Task: estimate the vdW-DF-cx result for BaCuO2 [Cmmm] (+1.6% uniaxial strain along [010]).
Answer: E(ε) − E(0) 2.378 meV atom⁻¹ and uniaxial stress (+ tensile, − compressive) 3.340 GPa

Q: What does TM give for AuZn2Ag [P4/mmm]?
A: The density of states within about 0.2 eV of the Fermi energy is 0.240 states/eV per atom and the mean carrier speed at the Fermi energy is 13.53 10⁵ m/s.

Q: What does MS1 give for MnCu3Zn4 [#123] ((100) plane strained biaxially by +0.75%)?
A: The total magnetic moment per atom is 0.35 μB per atom.

Task: estimate the PBEsol result for PuCu2Si2 [I4/mmm].
Answer: formation energy from the elements -0.53 eV/atom